Simulation summary

With DFT (r2SCAN), we obtain for an Se atom substituting the N of an N dangling bond with two Si back-bonds near the interface of Si<sub>2</sub>N<sub>2</sub>O with Si(001) (0.4 Å from interface 1 on the amorphous Si<sub>2</sub>N<sub>2</sub>O side) (remark: one site in one model; the defect moves or rebonds away from this site; not checked against measurements) a passivation reaction energy (negative if exothermic) exchanging atoms with trigonal Se and N2 molecules (Fermi level at mid-gap of Si) of 1.52 eV.